HSE06 on r²SCAN geometries run on a-InGaZnO₄ (cooling rate 270 K/ps), In atom (bonded to 5 O; 2.63 Å from the defect) at an O vacancy (charge +2; the missing O was bonded to 2 In and 1 Ga; nearest metals Ga at 1.9 Å, In at 2.4 Å, In at 2.6 Å, Ga at 3.5 Å and Ga at 3.5 Å) (remark: such values missed their lab check, which had only other elements; a learned potential made the glass) finished: ¹¹⁵In NQCC (C_Q) = 195 MHz
transition-state theory on r²SCAN+rVV10 run on otherwise H-covered 4H-SiC(0001) with bilayer steps, reaction PH2* → PH* + H* (decomposition of an adsorbed fragment; the group's H moves to a surface C atom that is two bonds from its site) at two neighbouring atoms of a step's edge (C-PH2 and bare C), 2.62 nm² cell (remark: this method missed its lab check on barriers) finished: log10 of the rate constant in s⁻¹ from the start of the path at 1100 °C = 11.1, log10 of the rate constant in s⁻¹ from the start of the path at 1350 °C = 11.4, log10 of the rate constant in s⁻¹ from the start of the path at 1600 °C = 11.7
rev-vdW-DF2 run on O-precovered Ru(0001) (11.8 O per nm²) with adsorbed SiH₄, cell cross-section 1.02 nm^2 (remark: this method missed its lab check on clean surfaces; it may split as it lands) finished: binding energy to the surface (negative if bound) = -0.23 eV
HSE06 on r²SCAN geometries run on non-crystalline In–Ga–Zn oxide with [In]:[Ga]:[Zn] = 2:2:1, O atom (bonded to 2 In, 1 Ga and 1 Zn; 3.95 Å from the defect) at interstitial H (charge -1; as a hydroxyl; nearest metals In at 2.6 Å, In at 2.6 Å, In at 2.7 Å, Ga at 2.8 Å and In at 2.8 Å) (remark: such values missed their lab check; a learned potential made the glass; it may ionize in a larger cell; metals trap two of the electrons, and in HSE06 such forms are almost never as stable as charge +1) finished: C_Q (e²qQ/h) of ¹⁷O = -1.54 MHz
r2SCAN run on a regular O atom near the interface of amorphous HfO2 on amorphous InGaZn4O7, 0.8 Å into the amorphous HfO2 from interface 2, total charge +1, reaction: O-H → H on another O, sought towards the channel's middle (remark: one path at one site in one model; not checked against measurements) finished: activation barrier in the forward direction = 0.18 eV, activation energy for the reverse reaction, Ea,r = 0.16 eV, reaction energy ΔEr (EFS − EIS) = 0.01 eV
scalar-relativistic CCSD(T) run on an isolated pair of neutral Na and Cu atoms, lowest electronic state found, head-on collision, by centre-of-mass energy (remark: not checked against measurements) finished: minimum internuclear distance at a collision energy of 3000 eV = 0.2813 angstrom
optB88-vdW//rev-vdW-DF2 run on reaction Ti(N(CH3)2)2(Cp)* → Ti(N(CH3)2)2* + (Cp)* on Si-terminated C49-TiSi2(021) (axes a < c < b) (remark: the same calculation in rev-vdW-DF2 missed its lab check; only an estimate, as no saddle converged) finished: forward activation barrier from the adsorbed reactant = 1.29 eV
r²SCAN ΔSCF on r²SCAN+rVV10 geometries run on fluorinated anatase TiO2(001), with 4.7 terminal F per nm², surface O atom (bonded to 3 Ti; 1.9 Å below the surface's top heavy atom; one of 9 alike) (remark: its lab check passed, but had no case like this; the real surface's full reconstruction is left out) finished: O 1s core-electron binding energy (CEBE) relative to vacuum after calibration to a single measured line = 536.66 eV, O 1s chemical shift referenced to the substrate's own O 1s line = 0.05 eV, ΔBE_initial(O 1s) vs. substrate peak = -0.15 eV, O 1s final-state shift vs. the substrate line = 0.20 eV
HISS run on O vacancy close to the interface between SiO₂ and 4H-SiC(112̄0), 2-coordinated site (all Si) in amorphous SiO₂, 1.7 Å away from interface 2 (remark: one site in one model; one charge is only metastable; the same calculation in HSE06 missed its lab check) finished: Fermi level above the 4H-SiC VBM at which charge states 0 and -1 have equal formation energy = 3.86 eV
HSE06 on r²SCAN geometries run on non-crystalline In–Ga–Zn oxide with [In]:[Ga]:[Zn] = 1:1:2, Zn atom (bonded to 4 O; 3.48 Å from the defect) at interstitial H (charge -1; as H on metal; nearest metals Ga at 1.7 Å, In at 1.9 Å, Zn at 2.7 Å, In at 3.1 Å and Zn at 3.2 Å) (remark: such values missed their lab check; a learned potential made the glass; usually not the lowest form at this charge) finished: ⁶⁷Zn quadrupolar coupling constant C_Q = -21.7 MHz
HSE06 on r²SCAN geometries run on C [No. 227], coherent twin boundary with (111) as the twin plane, 10×10²⁰ h⁺/cm³ in the valence band (remark: not checked against measurements; the cell has little or no gap) finished: planar fault energy = 132 mJ/m²
HSE06 ΔSCF on r²SCAN+rVV10 geometries run on hydroxylated monoclinic ZrO2(-111), with 4.5 bridging OH per nm², O atom (in CHO2; bonded to C, and to Zr of the surface; one of 2 alike) of reacted HCOOH (split into CHO2 (on Zr) and H (on O)), coverage 0.75 per nm² (remark: not checked against measurements; other products may be lower) finished: O 1s core-electron binding energy shift (ΔCEBE) relative to O bound to C in an isolated HCOOH molecule = -1.75 eV
LDA run on Ba-doped, O-deficient tetragonal ZrO₂ (P42/nmc) with Ba on 3.12% of cation sites and compensating vacancies on 1.56% of O sites, epitaxially strained to the (001) plane of the polar phase at -2% biaxial strain, in its own lowest-energy orientation, single Zr₃₁BaO₆₃ SQS (remark: the same calculation in r2SCAN+rVV10 missed its lab check) finished: energy relative to the polar o-phase (Pca2_1) film = 9.2 meV per formula unit
r2SCAN run on Ge [No. 227], constant hydrostatic P = 4 GPa, tension ∥ [100], other σij relaxed, σ and ε referenced to the state under P alone finished: interatomic distance for the most elongated Ge–Ge neighbor pair under 0% tensile strain = 2.419 angstrom, interatomic distance for the most elongated Ge–Ge neighbor pair under 1% tensile strain = 2.423 angstrom, interatomic distance for the most elongated Ge–Ge neighbor pair under 2.5% tensile strain = 2.429 angstrom, interatomic distance for the most elongated Ge–Ge neighbor pair under 5% tensile strain = 2.440 angstrom, interatomic distance for the most elongated Ge–Ge neighbor pair under 7.5% tensile strain = 2.452 angstrom, interatomic distance for the most elongated Ge–Ge neighbor pair under 10% tensile strain = 2.466 angstrom
rev-vdW-DF2//r²SCAN+rVV10 run on amorphous Si₃N₄, surface groups: 4.3 NH₂/nm² + 4.3 NH/nm², reaction N-H* + Ge2H6 → N-GeH3* + GeH4, simulation cell cross-section 1.16 nm² (remark: r2SCAN+rVV10 missed its lab check on barriers; its edge-sharing tetrahedra may be unusually reactive; one patch of a glass that a learned potential made; the slab has a lower form) finished: activation energy Ea referenced to the adsorbed state = 1.38 eV, transition-state energy relative to the separated reactants = 0.96 eV
PBE0-D3(BJ)//ωB97X-D3(BJ) run on gas-phase dissociation HfCp2Me2 → HfCpMe2 + Cp (remark: not checked against measurements) finished: BDE at 0 K = 4.36 eV